compound  method  remark  Schottky barrier height for electrons [eV]  Schottky barrier height for holes [eV]
1L InSe contacted by W(111)  r2SCAN+rVV10 with HSE06 band edges  the sheet didn't stay whole; this method failed a lab check: a barrier's change between two contacts, against spectra  0.949  1.46